Q: What does HSE06 hybrid DFT give for Mo₂S₂SeTe (P3m1)?
A: The calculated maximum gap around the Fermi energy is 0.750 eV and the calculated HOMO-LUMO energy gap ΔEHL is 0.750 eV.

Task: estimate the MACE-MPA-0 (machine-learned potential) result for a (0 0 1)-oriented surface of BaTeO₃ (P2₁/m) (13.5 Å film).
Answer: γ_surf 0.20 J/m²

Task: estimate the r2SCAN meta-GGA result for Mg_Sb (site 2 of 3) in a sheet of BiSb₃S₃Te₃ (1 in 6) (remark: doubtful).
Answer: WF 5.59 eV

Q: What does revPBE+D3(BJ) give for a (1 1 0)-oriented surface of zinc-blende AlP (11.6 Å film) (remark: doubtful: it includes the strain energy of another functional's geometry)?
A: The γ_surf is 1.31 J/m².

Task: estimate the r²SCAN+rVV10 result for a (11-20)-oriented surface of Pb₂SnSe₃ (P-3m1) (8.5 Å film).
Answer: CBM depth below vacuum 3.48 eV

Task: estimate the MACE-MPA-0+D3(BJ) (machine-learned potential) result for HfZrTi₂O₈ (I-4).
Answer: max. Γ phonon freq. (computed cell) 755.2 cm⁻¹

Q: What does r2SCAN meta-GGA give for P_As (next to 2 As, 2 Cr and 4 V) in VCrAs₂ (Pmc2₁) (25% P)?
A: The lattice parameter a is 3.262 Å, the unit-cell edge length b is 6.126 Å, the c lattice constant is 5.630 Å, the average of the 8 shortest interatomic distances from the doping site is 2.526 Å and the relative change in mean atomic volume is -3.153 %.

Q: What does r2SCAN meta-GGA give for a neutral Ti vacancy in FeB-type TiSi (Pnma) (32-atom cell, Ti-rich)?
A: The defect formation energy is 3.43 eV.